Simulation summary

Within r²SCAN, Pd at the Σ3 (111)[1-10] symmetric tilt grain boundary in bcc Mo (substituting for Mo 1.9 Å from the boundary plane, one solute atom per 0.69 nm²) (remark: this method missed its lab check) is found to have a segregation energy from a substitutional site in bulk Mo (negative if bound) of -0.66 eV.
Ga at the coincidence interface of Mo(110) with Ru(0001) (one solute atom per 1.05 nm², matched at 15:16 surface cells, rotated by 24.7°, Ru strained by 3% and 0.9%) was studied in r²SCAN (remark: not checked against measurements; an idealized interface, with no sites tried inside the Ru), where its segregation energy from a substitutional site in bulk Mo (negative if bound) (most stable site) equals -0.46 eV.